Calculated properties

When the post-reaction complex for the gas-phase ligand metathesis GeCl4 + AlH(CH3)2 → GeHCl3 + Al(CH3)2Cl (singlet state) is calculated with PBE0-D3(BJ)//ωB97X-D3(BJ) (remark: not checked against measurements), the ΔH(298 K) relative to separated reactants is -147.7 kJ mol⁻¹.
When H_i in a-In-Zn-O (In:Zn = 1:2) (S4 (156-atom structural model)) is calculated with r2SCAN + transition-state theory (remark: a learned potential made the glass; not checked against measurements), the isotope ratio of diffusion coefficients DH/DD at T = 100 °C is 2.2, the isotope ratio of diffusion coefficients DH/DD at T = 200 °C is 1.6, the isotope ratio of diffusion coefficients DH/DD at T = 300 °C is 1.4 and the isotope ratio of diffusion coefficients DH/DD at T = 400 °C is 1.3.
We ran CCSD(T)//ωB97X-D3(BJ) on the gas-phase DEA reaction e⁻ + RuO → Ru + O⁻ (remark: not checked against measurements; some of this molecule's thresholds have a large triples correction; an atom's spin-orbit lowering may be too small) and found that its thermochemical threshold at 0 K is 3.45 eV.
We ran r2SCAN with spin–orbit coupling + Boltzmann transport with a constant mean free path on tetragonal niobium selenide (Nb5Se4) (I4/m) (at the r2SCAN equilibrium geometry) (remark: not checked against measurements) and found that its transverse Lorentz-force magnetoresistance Δρ/ρ (mean over three axes, B × MFP = 100 T nm) is 3.0 %, its transverse Lorentz-force magnetoresistance Δρ/ρ (mean over three axes, B × MFP = 1000 T nm) is 70 %, its orbital magnetoresistance with field parallel to current (average of three axes, B times mean free path = 100 T nm) is 1.7 % and its orbital magnetoresistance with field parallel to current (average of three axes, B times mean free path = 1000 T nm) is 30 %.